Q: What does r2SCAN meta-GGA give for FeOCl-type INZr?
A: The holes' distance to the next band at their edge is 0.24 eV, the electrons' least distance to the next band, among the states near their edge is 1.68 eV, the holes' least distance to the next band, among the states near their edge is 0.16 eV and the limited density-of-states mass of the electrons in r2SCAN is 0.43 mₑ.

Task: estimate the r2SCAN+rVV10 result for Cd2Cl3 (C2/m).
Answer: net magnetic moment 0.00 μB/atom

Task: estimate the r2SCAN+rVV10 result for Al3C4LiLu2 (Pm).
Answer: net magnetic moment 0.00 μB/atom

As measured, Be2F5Rb (phase not stated) has a refractive index of 1.332 (mean index).
Task: estimate the r2SCAN, of the electrons alone, at long wavelengths result for Be2F5Rb (P321).
Answer: refractive index 1.349 and birefringence 0.009